monoclinic Pb2WTiO6 (space group C2/m) by r2SCAN -> electronic DOS in a window of about ±0.2 eV centered on the Fermi energy 0.372 states/eV per atom
cubic GaBi (space group Pm-3m) by rMS-RPBEl -> electronic DOS in a window of about ±0.2 eV centered on the Fermi energy 0.540 states/eV per atom, average Fermi velocity 12.28 10⁵ m/s
cubic perovskite SrMoO3 by HSE06 -> electronic DOS in a window of about ±0.2 eV centered on the Fermi energy 0.287 states/eV per atom, G_VRH 94.30 GPa, Hill-averaged Young's modulus 245.9 GPa, C11 398.4 GPa, C12 114.4 GPa, C44 71.29 GPa [lab value: shear modulus 70 GPa (cubic perovskite)]
CrPt4CoP (space group P4/mmm) by r2SCAN -> electronic DOS in a window of about ±0.2 eV centered on the Fermi energy 0.621 states/eV per atom, DOS spin polarization near EF 55.95 %, max. atomic spin moment ms 3.085 μ_B
cubic Ta2MoOs (space group Fm-3m), biaxially strained by +1.5% in the (111) plane by BEEF-vdW -> electronic DOS in a window of about ±0.2 eV centered on the Fermi energy 0.267 states/eV per atom, average Fermi velocity 4.745 10⁵ m/s, strain-induced change in total energy 9.780 meV atom⁻¹, average in-plane stress (tensile positive) 6.355 GPa
orthorhombic NbPd2 (space group Immm), +3% axial strain in the [100] direction by HSE06 -> electronic DOS in a window of about ±0.2 eV centered on the Fermi energy 0.480 states/eV per atom, average Fermi velocity 6.265 10⁵ m/s, strain-induced change in total energy 4.931 meV atom⁻¹, σ (uniaxial, tension positive) 3.430 GPa
monoclinic CuPdCo2O4 (space group P2/m) by PBEsol -> electronic DOS in a window of about ±0.2 eV centered on the Fermi energy 0.284 states/eV per atom
orthorhombic YZn2Ga (space group Cmcm) by r2SCAN -> electronic DOS in a window of about ±0.2 eV centered on the Fermi energy 0.271 states/eV per atom
Hf5Zn2Al (space group I4/mmm), on the lattice of Ti5Zn2Al by optB88-vdW -> electronic DOS in a window of about ±0.2 eV centered on the Fermi energy 0.701 states/eV per atom
monoclinic ordered La2Ru2Al0.5Ga0.5 (space group C2) by TASK -> electronic DOS in a window of about ±0.2 eV centered on the Fermi energy 0.403 states/eV per atom
monoclinic Au3Li7 (space group C2/m) by PBEsol -> electronic DOS in a window of about ±0.2 eV centered on the Fermi energy 0.326 states/eV per atom
rhombohedral PdCo3GeSi3 (space group R3) by optB88-vdW -> electronic DOS in a window of about ±0.2 eV centered on the Fermi energy 0.453 states/eV per atom